Relaxed structures from a DFT study of these cases:
- a 2-atom Sb cluster on bare NiAl(110)
- a single Sb adatom on bare NiAl(110)
- a 3-atom Sb cluster on bare NiAl(110)
- a 4-atom Sb cluster on bare NiAl(110)

They can include metastable forms and reference structures, such as a clean host or a free molecule. Learned potentials proposed many of the starting structures, and made any amorphous part.

A slab (Al32Ni32Sb4), relaxed in r2SCAN+rVV10 with the first 32 atoms held:
68
Lattice="11.4299 0 0 -5.7149 8.0822 0 0 0 24.6" pbc="T T F"
Al 1.429 0 2
Al 4.286 0 2
Al 7.144 0 2
Al 10.001 0 2
Ni 0 2.021 2
Ni 2.858 2.021 2
Ni 5.715 2.021 2
Ni 8.572 2.021 2
Al -1.429 4.041 2
Al 1.429 4.041 2
Al 4.286 4.041 2
Al 7.144 4.041 2
Ni -2.858 6.062 2
Ni 0 6.062 2
Ni 2.858 6.062 2
Ni 5.715 6.062 2
Ni 0 0 4.021
Ni 2.858 0 4.021
Ni 5.715 0 4.021
Ni 8.572 0 4.021
Al -1.429 2.021 4.021
Al 1.429 2.021 4.021
Al 4.286 2.021 4.021
Al 7.144 2.021 4.021
Ni -2.858 4.041 4.021
Ni 0 4.041 4.021
Ni 2.858 4.041 4.021
Ni 5.715 4.041 4.021
Al -4.286 6.062 4.021
Al -1.429 6.062 4.021
Al 1.429 6.062 4.021
Al 4.286 6.062 4.021
Al 1.433 0.001 6.015
Al 4.286 0 6.013
Ni 0.004 2.001 6.049
Ni 2.856 2.01 5.998
Ni 5.718 2.042 6.048
Ni 8.568 2.031 6
Al -1.43 4.04 6.013
Al 7.148 4.042 6.014
Ni -2.853 6.062 6.014
Ni -0.029 6.061 5.978
Ni 2.878 6.061 6.046
Ni 5.724 6.062 6.031
Al 7.174 0.01 6.081
Al 9.976 0.009 6.077
Al 1.46 4.03 6.082
Al 4.261 4.034 6.079
Ni 2.857 0.001 7.924
Ni 5.667 0.004 7.937
Ni -0.049 4.034 7.935
Ni 8.57 4.042 7.924
Al 1.307 6.059 7.94
Ni 5.768 4.044 7.989
Ni -5.662 8.08 7.988
Al 4.251 1.965 8.059
Al 7.154 1.99 8.117
Al -1.467 2.075 8.058
Al 1.444 2.051 8.115
Al -4.241 6.063 8.118
Al 4.382 6.063 8.06
Al -1.459 6.061 8.157
Ni 2.869 4.167 8.307
Ni 2.863 7.958 8.296
Sb 10.373 0.267 10.206
Sb 4.664 3.764 10.209
Sb 2.39 6.067 10.403
Sb 4.881 6.054 11.906

A slab (Al32Ni32Sb4), relaxed in RPBE with the first 32 atoms held:
68
Lattice="11.4299 0 0 -5.7149 8.0822 0 0 0 24.6" pbc="T T F"
Al 1.429 0 2
Al 4.286 0 2
Al 7.144 0 2
Al 10.001 0 2
Ni 0 2.021 2
Ni 2.858 2.021 2
Ni 5.715 2.021 2
Ni 8.572 2.021 2
Al -1.429 4.041 2
Al 1.429 4.041 2
Al 4.286 4.041 2
Al 7.144 4.041 2
Ni -2.858 6.062 2
Ni 0 6.062 2
Ni 2.858 6.062 2
Ni 5.715 6.062 2
Ni 0 0 4.021
Ni 2.858 0 4.021
Ni 5.715 0 4.021
Ni 8.572 0 4.021
Al -1.429 2.021 4.021
Al 1.429 2.021 4.021
Al 4.286 2.021 4.021
Al 7.144 2.021 4.021
Ni -2.858 4.041 4.021
Ni 0 4.041 4.021
Ni 2.858 4.041 4.021
Ni 5.715 4.041 4.021
Al -4.286 6.062 4.021
Al -1.429 6.062 4.021
Al 1.429 6.062 4.021
Al 4.286 6.062 4.021
Al 1.429 0.004 6.111
Al 4.29 0.009 6.108
Al 7.139 0.009 6.108
Al 10.001 0.005 6.111
Ni 0 1.988 6.133
Ni 2.858 2.021 6.136
Ni 8.572 2.021 6.136
Ni 5.715 2.054 6.133
Al -1.424 4.033 6.107
Al 1.425 4.033 6.108
Al 4.286 4.037 6.111
Al 7.144 4.037 6.111
Ni -2.843 6.062 6.078
Ni 0 6.062 6.061
Ni 2.843 6.062 6.078
Ni 5.715 6.062 6.095
Ni 2.872 0.024 8.141
Ni 8.558 0.025 8.141
Ni 2.843 4.017 8.142
Ni 8.587 4.018 8.141
Ni 0 4.056 8.086
Al -4.264 6.062 8.128
Al 4.264 6.062 8.127
Ni 0 8.068 8.086
Ni 0 0.034 8.228
Ni 5.714 4.008 8.228
Al -1.419 6.062 8.242
Al 1.419 6.062 8.242
Al 4.289 1.983 8.29
Al 7.14 1.984 8.291
Al -1.426 2.059 8.29
Al 1.426 2.058 8.291
Sb 4.152 4.364 10.373
Sb 7.278 4.361 10.373
Sb -4.152 7.763 10.373
Sb 4.152 7.761 10.373

A slab (Al32Ni32Sb4), relaxed in RPBE with the first 32 atoms held:
68
Lattice="11.4299 0 0 -5.7149 8.0822 0 0 0 24.6" pbc="T T F"
Al 1.429 0 2
Al 4.286 0 2
Al 7.144 0 2
Al 10.001 0 2
Ni 0 2.021 2
Ni 2.858 2.021 2
Ni 5.715 2.021 2
Ni 8.572 2.021 2
Al -1.429 4.041 2
Al 1.429 4.041 2
Al 4.286 4.041 2
Al 7.144 4.041 2
Ni -2.858 6.062 2
Ni 0 6.062 2
Ni 2.858 6.062 2
Ni 5.715 6.062 2
Ni 0 0 4.021
Ni 2.858 0 4.021
Ni 5.715 0 4.021
Ni 8.572 0 4.021
Al -1.429 2.021 4.021
Al 1.429 2.021 4.021
Al 4.286 2.021 4.021
Al 7.144 2.021 4.021
Ni -2.858 4.041 4.021
Ni 0 4.041 4.021
Ni 2.858 4.041 4.021
Ni 5.715 4.041 4.021
Al -4.286 6.062 4.021
Al -1.429 6.062 4.021
Al 1.429 6.062 4.021
Al 4.286 6.062 4.021
Ni 2.853 2.007 6.05
Ni -0.016 6.061 6.039
Al 4.291 0.001 6.091
Ni 0.005 1.999 6.115
Ni 5.719 2.043 6.115
Ni 8.567 2.034 6.051
Al -1.425 4.041 6.091
Al 7.144 4.045 6.095
Ni -2.853 6.062 6.079
Ni 2.874 6.062 6.105
Ni 5.715 6.062 6.1
Al -4.286 8.079 6.095
Al 7.174 0.012 6.167
Al 9.973 0.007 6.167
Al 1.46 4.029 6.167
Al 4.258 4.035 6.167
Ni 2.857 0.002 8.068
Ni 5.669 0.01 8.09
Ni -0.046 4.032 8.09
Ni 8.571 4.04 8.068
Al 1.321 6.061 8.079
Ni 0.051 0.003 8.151
Al 4.245 1.984 8.188
Al 9.96 2.058 8.187
Ni 5.766 4.04 8.15
Al 4.371 6.063 8.212
Al 7.161 1.988 8.258
Al 1.447 2.055 8.258
Al -4.244 6.062 8.271
Al -1.455 6.062 8.306
Ni 2.861 4.158 8.528
Ni 2.858 7.969 8.522
Sb 10.404 0.296 10.453
Sb 4.692 3.744 10.454
Sb 2.366 6.065 10.648
Sb 4.903 6.061 12.184
